Calculated properties

DFT-HSE06 predicts that ScMoO4F [C2/m] has a calculated electronic band gap of 5.26 eV.